DFT results

compound & symmetry & method & electronic density of states near the Fermi level (within about 0.2 eV) [states/eV per atom] \\
\hline
hexagonal Se2Ti & P63mc & r²SCAN & 0.267 \\